Q: What does r2SCAN meta-GGA give for RuNi2Al2Ge [I4/mmm] (remark: doubtful: the cell and its end members may not have kept one structure)?
A: The mixing enthalpy with respect to P4/mmm RuNi<sub>2</sub>Al<sub>3</sub> and P4/mmm RuNi<sub>2</sub>Ge<sub>3</sub> is -15.31 meV per atom.

Task: estimate the GGA-PBEsol result for Ru<sub>2</sub>Ni<sub>4</sub>Al<sub>3</sub>Ge<sub>3</sub> [No. 139] (remark: doubtful: the cell and its end members may not have kept one structure).
Answer: mixing enthalpy with respect to P4/mmm RuNi<sub>2</sub>Al<sub>3</sub> and P4/mmm RuNi<sub>2</sub>Ge<sub>3</sub> -21.86 meV per atom